Simulation summary

Mg4PdPtH8 (Cmmm) by DFT-r2SCAN → average distance from Pt to its 2 nearest neighbors 1.624 Å